{"compound": "free-standing (111) slab of cubic (Fm-3m) HfO2 with 5 cation layers", "system": "per face and per 44 Å² cell: 2 O exchanged, each for 2 F", "method": "r2SCAN on r2SCAN+rVV10 geometries", "remark": "not checked against measurements; the film left that phase as it relaxed, and what it became depends on the search; the bare film was held to its symmetry", "energy change from the bare film (per O replaced by 2 F, taking up HF and giving off H2O, negative if favorable) [eV]": -2.527}